r²SCAN+rVV10 predicts that SiH2I2 on the bare (111) surface of bixbyite Y2O3 (coverage 0.52 per nm², intact) (remark: at best metastable, as a reacted form is lower in r2SCAN+rVV10) has a shortest bond length between an I atom of the adsorbate and an Y atom of the surface of 3.56 Å, a largest change in I-Si bond length on adsorption of 0.029 Å and a largest change in Si-H bond length on adsorption of 0.011 Å.